beta-Sr₂GeN₂, r2SCAN structure, axes a < b < c
functional: PBEsol
remark: its Fermi surface is small, so slight doping could change this greatly
average Fermi velocity: 3.06 ×10⁵ m/s

HfAu₃ [Pmmn, orthorhombic], r2SCAN structure, axes a < c < b
functional: LAK
average Fermi velocity: 6.64 ×10⁵ m/s

La₅Ru₂ [C2/c, monoclinic], r2SCAN structure, axes b < c < a
functional: r2SCAN
average Fermi velocity: 2.33 ×10⁵ m/s

K2Ni12As7 [P-6], r2SCAN structure
functional: r2SCAN
average Fermi velocity: 2.65 ×10⁵ m/s

CdPd3O4 [Pm-3n], r2SCAN structure
functional: PBEsol
remark: it has a gap, or nearly one, in some functional, so may be no metal
average Fermi velocity: 2.11 ×10⁵ m/s

Y₃Rh₂Si₃ [Cmcm, orthorhombic], r2SCAN structure, axes a < b < c
functional: r2SCAN
average Fermi velocity: 2.99 ×10⁵ m/s

Zr₅RuSb₃ [P6₃/mcm, hexagonal], r2SCAN structure
functional: HSE06
average Fermi velocity: 3.00 ×10⁵ m/s

cubic Laves phase ScNi₂, r2SCAN structure
functional: r2SCAN
average Fermi velocity: 3.36 ×10⁵ m/s